Computed values

ordered Ga0.125Al0.875N (Cmmm, no. 65) was studied in GGA-PBEsol, where its crystal density equals 4.567 g/cm^3, its average nearest-neighbor distance ⟨d_NN⟩ equals 2.017 angstrom, its lattice parameter a equals 5.754 angstrom, its lattice parameter b equals 8.139 angstrom, its lattice parameter c equals 5.755 angstrom and its mean bond length between the Ga site and its 6 nearest neighbours equals 2.068 angstrom. Within HSE06@PBE, AlB3N4 (Pmm2, no. 25) is found to have a theoretical bandgap of 3.93 eV. Within GGA-PBE, Pt4Co2Ge3 (Amm2, no. 38) (+0.5% biaxial strain in the (001) plane) is found to have a distance from Ge to its farthest first-shell neighbor of 2.834 angstrom and a relative change in the (001) interplanar spacing of -0.715 %. ordered MnGa0.75Al0.25 (Pmmm, no. 47) was studied in rSCAN, where its average DOS within approximately ±0.2 eV of the Fermi level equals 0.427 states/eV per atom, its spin polarisation of the electronic states near the Fermi level equals -39.47 % and its largest local magnetic moment (spin contribution) equals 2.780 μ_B. Ba2TiVS6 (P-3m1) (-2% biaxial strain in the (0001) plane) was studied in GGA-PBEsol, where its largest local magnetic moment (spin contribution) equals 0.357 μ_B. Al3P2As (P3m1, no. 156) was studied in PET-OMat-S (machine-learned potential), where its mean atomic volume equals 21.7 Å³/atom. Within SevenNet-0 (machine-learned potential), yttrium orthotantalate (Cmmm, no. 65) is found to have a lowest zone-center optical phonon frequency (negative if imaginary) of -51.10 cm-1. CuO (P42/mmc) (+2% uniaxial strain along [110]) was studied in AM05, where its average DOS within approximately ±0.2 eV of the Fermi level equals 0.549 states/eV per atom, its mean carrier speed at the Fermi energy equals 3.023 10⁵ m/s, its energy relative to the unstrained structure equals 0.060 meV atom⁻¹ and its uniaxial stress (tension positive) equals 0.025 GPa. Within GGA-PBEsol, InPt (Pm-3m, no. 221) is found to have an incompressibility of 163 GPa. ordered GeSe0.5Te0.5 (Pmn21, no. 31) (+3.38% shear strain between [001] and [010]) was studied in r²SCAN+rVV10, where its average nearest-neighbor distance ⟨d_NN⟩ equals 2.638 angstrom and its distance from Se to its farthest first-shell neighbor equals 2.608 angstrom. Cd2BiCl (R3m, no. 160) was studied in PW91 (remark: doubtful), where its mean carrier speed at the Fermi energy equals 3.405 10⁵ m/s. Within GGA-PBEsol, a nanosheet of GeScSbTe4 is found to have a harmonic average of the effective mass of holes over crystal directions of 0.280 m0.